Simulation summary

the gas-phase ion-pair formation e⁻ + GeCl3Br → GeCl3⁺ + Br⁻ + e⁻; B2GP-PLYP-D3(BJ)//ωB97X-D3(BJ) (remark: not checked against measurements); 0 K thermochemical threshold energy: 8.42 eV
amorphous In-Ga-Zn oxide (In:Ga:Zn = 1:1:2), O atom (bonded to 2 In and 1 Ga; 3.32 Å from the defect) at interstitial H (charge +1; as a hydroxyl; nearest metals Zn at 2.3 Å, Ga at 2.4 Å, Ga at 2.7 Å, Zn at 2.9 Å and Zn at 3.1 Å); HSE06 on r²SCAN geometries (remark: such values missed their lab check; a learned potential made the glass; includes a lasting rearrangement of the glass); C_Q (e²qQ/h) of ¹⁷O: 5.28 MHz
N on O's site in amorphous In-Zn oxide (In:Zn = 1:5), at an O site originally bonded to Zn at 2.08 Å, Zn at 2.08 Å, In at 2.20 Å, In at 2.31 Å; HISS (remark: a learned potential made the glass; not checked against measurements, and a related check on crystals missed; a single hole may be bound too weakly; one site in one model); (+1/0) CTL below the CBM: 1.01 eV; (0/-1) CTL below the CBM: 1.16 eV; (+1/0) CTL above the VBM: 1.95 eV; (0/-1) CTL above the VBM: 1.79 eV
rock-salt MgO, substitutional Nb impurity at the Mg site, charge-neutral, N↑ − N↓ = 3; DFT (r2SCAN); Nb displacement from the ideal lattice site: 0.00 angstrom